formula  method  remark  result
cubic Ge (110) with a cubic AgCl (110) overlayer, fit 3  r2SCAN+rVV10  -  work of interfacial separation 1.26 J/m^2; shortest film–substrate distance 2.39 angstrom; dipole-induced potential shift at the interface 0.467 eV
P6/mmm SrPd5(10-10) on Cmcm TaB(111), fit 3  r2SCAN+rVV10  -  work of interfacial separation 4.30 J/m^2; shortest film–substrate distance 2.07 angstrom; Φ(film) − Φ(substrate) 0.937 eV
tetragonal YSi2 (001) on top of cubic CaSe (100)  r2SCAN+rVV10 with HSE06 band edges  this method failed a lab check: a barrier's change between two metals on one substrate  n-type Schottky barrier height 1.41 eV; p-type Schottky barrier height 1.43 eV
single-layer ZrSe3 in contact with As (0001)  r2SCAN+rVV10 with HSE06 band edges  this method failed a lab check: a barrier's change between two contacts, against spectra  n-type Schottky barrier height 0.414 eV; p-type Schottky barrier height 0.810 eV